At the transition-state theory on rev-vdW-DF2//r²SCAN+rVV10 (no better than guessing on published processes) level, the initial uptake of SiH4 with no inhibitor on bare Si0.5Ge0.5(100), with buckled dimers (p(2×2)) versus amorphous SiO2 with 4.1 OH per nm² (precursor at 10 Pa) (remark: this method missed its lab check on sticking probabilities; first steps on ideal surfaces, not a film's selectivity; one patch of a glass that a learned potential made; the limits are for a further step that takes 1 s or no time; the slab has a lower form; this approach missed its lab check on selectivity) shows a lower limit of log10 of the uptake rate on bare SiGe over that on SiO2 (500 °C) of 5.2, a lower limit of log10 of the uptake rate on bare SiGe over that on SiO2 (600 °C) of 3.3, a upper limit of log10 of the uptake rate on bare SiGe over that on SiO2 (500 °C) of 6.7 and a upper limit of log10 of the uptake rate on bare SiGe over that on SiO2 (600 °C) of 6.0.